Simulation summary

| Crystal | Method | Remark | Smallest bond length between Hf of the adsorbate and N of the surface [angstrom] | Shortest Hf(adsorbate)–Hf(surface) bond length [angstrom] | Smallest bond length between Br of the adsorbate and Hf of the surface [angstrom] | Smallest bond length between N of the adsorbate and Hf of the surface [angstrom] | Maximum Hf–Br bond distance in the adsorbate [angstrom] | Length of the Br–H bond in the adsorbed state [angstrom] |
|---|---|---|---|---|---|---|---|---|
| Hf(HBr)(NH2)Br* on Hf/N-terminated HfN(100) | rev-vdW-DF2 | the program warned about an electronic state | 2.08 | 3.07 | 2.83 | 2.30 | 2.79 | 1.61 |